We ran DFT (r2SCAN) on ZnCaP2O7 (#14) and found that its stiffness matrix element C44 is 43.9 GPa, its stiffness matrix element C55 is 39.6 GPa, its stiffness matrix element C66 is 42.5 GPa, its stiffness matrix element C15 is -13.7 GPa, its stiffness matrix element C25 is -17.9 GPa and its stiffness matrix element C35 is -4.1 GPa.
When Ca2Cu3AuSn4 (P-4m2) is calculated with DFT (r2SCAN), the wavelength of the reflectance dip is 520 nm and the R at the reflectance dip is 38 %.
When Sc2VRu5Si2 (P4/mbm) is calculated with DFT (r2SCAN), the unscreened free-carrier plasma energy ħω_p is 2.43 eV, the lowest principal unscreened plasma frequency is 1.84 eV, the lowest-energy plasmon is 20.99 eV, the solar absorptance αs (opaque) is 46 %, the fraction of daylight transmitted by a 10-nm-thick film is 15 % and the hyperbolic bandwidth is 0.00 eV.
When Co21Ge2B6 (#225) is calculated with DFT (r2SCAN), the cell volume per atom is 9.7 Å³ per atom.
When CuMg3Si2 (#62) is calculated with DFT (r2SCAN), the wavelength of the reflectance dip is 440 nm and the R at the reflectance dip is 49 %.
We ran DFT (r2SCAN) on tetragonal HgO and found that its Fermi-level density of states is 0.22 per eV per atom.
When Rh2BiCaO6 (#146) is calculated with DFT (r2SCAN), the Fermi-level density of states is 0.42 per eV per atom.
We ran r2SCAN+rVV10 on Y8CTe3Se3 (#166) and found that its worst-axis ρ0λ is 50.2 ×10⁻¹⁶ Ω m².
We ran r2SCAN+rVV10 on BaAl (P63/mmc) and found that its average Ba Bader charge is 0.77 e and its average Al Bader charge is -0.77 e.
We ran DFT (r2SCAN) on GaPdNi3La (#10) and found that its n(La 5d) per atom summed over filled states is 2.3, its band center ε_5d − EF of occupied La states is -2.90 eV, its n(La 4f) per atom summed over filled states is 0.2, its band center ε_4f − EF of occupied La states is -2.00 eV, its n(Ni 3d) per atom summed over filled states is 8.9 and its band center ε_3d − EF of occupied Ni states is -1.76 eV.
We ran hybrid DFT (HSE06) on Sr2Fe2F10·H2O (#64) and found that its computed Eg is 5.10 eV.
We ran r2SCAN + SOC on GaAuSe2 (#84) and found that its magnitude of the valence-band spin splitting is 0.00 meV, its VB spin-splitting coefficient α is 0.00 eV Å, its spin splitting of the conduction band is 0.00 meV and its k-linear conduction-band spin-splitting coefficient is 0.00 eV Å.
We ran DFT (r2SCAN) on Nb13NaO33 (#12) and found that its average Na Bader charge is 0.92 e, its average Nb Bader charge is 2.88 e and its average O Bader charge is -1.16 e.
When Al9Pt2Y3 (#71) is calculated with DFT (r2SCAN), the real part ε1 of the complex permittivity for 633 nm light is 1.9 and the imaginary relative permittivity (2nk) at 633 nm is 24.
When NbCr2MnO8 (#65) is calculated with r2SCAN+U, the n(O 2p) per atom summed over filled states is 4.9 and the band center ε_2p − E_VBM of occupied O states is -3.65 eV.
We ran r2SCAN+U on VAg2F6 (#14) and found that its local magnetic moment on V is 0.78 Bohr magnetons.
We ran DFT (r2SCAN) on Zn8Cu2Pt (#44) and found that its Pt 5d projected DOS at the Fermi level (states/eV per Pt atom) is 0.17, its Cu 3d projected DOS at the Fermi level (states/eV per Cu atom) is 0.068 and its Zn 3d projected DOS at the Fermi level (states/eV per Zn atom) is 0.006.
We ran r2SCAN + SOC on AgPd6Rh (#12) and found that its anisotropy constant K is 0.59 MJ/m³, its magnetic anisotropy ΔE is 0.44 meV per magnetic atom, its μ₀H_a is 4.3 T, its κ (magnetic hardness) is 2.50, its theoretical limit of the magnetic energy product (BH)_max is 24 kJ/m³ and its spin contribution to the magnetization is 0.34 T.
We ran DFT (r2SCAN) on Ag5AuZn6 (Cmmm) and found that its ε″ (interband, 0.5 eV) is 36, its ε″ (interband, 0.75 eV) is 9.2, its ε″ (interband, 1 eV) is 3.8, its ε″ (interband, 1.25 eV) is 2.0, its ε″ (interband, 1.5 eV) is 1.3 and its ε″ (interband, 2 eV) is 4.6.
When Al4Au5 (#71) is calculated with DFT (r2SCAN), the computed fundamental gap including spin–orbit effects is 0.00 eV.
When GdHAt2 (#194) is calculated with r2SCAN+rVV10, the conduction-band density-of-states effective mass is 31 m₀, the conduction band effective density of states Nc at 300 K is 4.3e+21 cm⁻³, the energy difference from the first conduction band to the next with the same spin is 0.00 eV, the hole mass is 1.0 m₀, the mdh* is 1.8 m₀ and the VB effective density of states at 300 K is 6.1e+19 cm⁻³.
We ran DFT (r2SCAN) on ZrUNa2N4 (#10) and found that its conduction-band density-of-states effective mass is 2.5 m₀, its conduction band effective density of states Nc at 300 K is 9.8e+19 cm⁻³, its energy separation to the next conduction band is 0.45 eV, its hole mass is 1.1 m₀, its mdh* is 1.3 m₀ and its VB effective density of states at 300 K is 3.8e+19 cm⁻³.
When Sr2Mg3Au2 (C2/m) is calculated with DFT (r2SCAN), the density of states at the Fermi level with spin-orbit coupling is 0.48 per eV per atom.
We ran r2SCAN+rVV10 shifted to the HSE06 gap on AlK3As2 (#2) and found that its refractive index in the long-wavelength limit is 2.44, its electronic contribution to the dielectric constant is 5.96, its n(589 nm) is 2.79, its birefringence in the long-wavelength limit is 0.216, its birefringence (λ = 589 nm) is 0.409 and its lowest photon energy with direct absorption coefficient α_dir ≥ 1 μm⁻¹ is 1.44 eV.